Calculated properties

F on O's site in amorphous InGaZnO4 of low density (5.53 g/cm³), charge -1, as a fluoride ion, with two electrons trapped near it, with F bonded to Zn at 1.89 Å, In at 2.19 Å
functional: DFT-r2SCAN
remark: a learned potential made the glass; the ion has left its site, so it's more like an interstitial near a neutral vacancy
highest local vibrational mode frequency of the defect (harmonic, frozen host): 414 cm^-1
Bader effective charge of that F: -0.77 e